We ran r2SCAN meta-GGA on Rb<sub>2</sub>Ta<sub>3</sub>Br<sub>9</sub> in C2/m, No. 12 and found that its formation enthalpy is -1.3 eV/atom. When Rb2HgSnTe4 in I-42m, tetragonal is calculated with perturbation theory (r2SCAN), the optical dielectric constant (AMSET input) is 7.1. When the (210) surface of CoSbS in P213 (no spin) is calculated with r2SCAN meta-GGA, the surface energy is 1.0 J m-2. We ran r2SCAN+rVV10 on Bi<sub>4</sub>O<sub>7</sub> in P-1, No. 2 and found that its formation enthalpy is -1.3 eV/atom. When AgIn<sub>2</sub>AsS<sub>2</sub> in Cm, No. 8 is calculated with r2SCAN+rVV10, the volume is 26 A^3/atom. When Ag3PS4 in Pmn21 is calculated with an optimally tuned hybrid (PBE-based), the tuned fraction of short-range exact exchange is 27.7 % and the Wannier spread Ω of the orbital used for tuning is 3.15 Å². When LiHg<sub>2</sub> in I4/mmm, No. 139 is calculated with the Boltzmann equation for a metal (r2SCAN, scaled by Ziman's formula, with PBEsol's spin-orbit correction), the phonon-limited electrical resistivity at 77 K from the Ziman formula is 4.15 μΩ cm. We ran r2SCAN meta-GGA on the (010) surface of Sn2Nb2O7 in C2/m and found that its surface energy is 0.2 J m-2. When Sr<sub>2</sub>Ca<sub>2</sub>Sb<sub>2</sub>O in I4/mmm, No. 139 (start: r²SCAN, carriers: holes) is calculated with G0W0 from r2SCAN, with spin-orbit coupling where it matters, at 300 K, the valence-band density of states mass from G₀W₀ is 0.51 m0. We ran r2SCAN meta-GGA on CuCrHfSe<sub>4</sub> in Imma, No. 74 and found that its mass per unit volume is 6.66 g/cc, its formation energy with respect to competing phases is 5 meV/atom and its cohesive energy (E<sub>coh</sub>) is 4.42 eV/atom. When Pb<sub>2</sub>SeI<sub>2</sub> in R-3m, No. 166 is calculated with DEVSIM, from AMSET on HSE06's bands, the on-state current of the n-type transistor is 505 μA/μm. When Ag<sub>2</sub>CdSnTe<sub>3</sub>S in Cm, No. 8 is calculated with HSE06 hybrid DFT, the formation enthalpy is -0.3 eV/atom.